{"formula": "Li6Mg", "sg": "R-3, rhombohedral", "xc": "r2SCAN+rVV10", "net spin moment [Bohr magnetons per atom]": 0.00}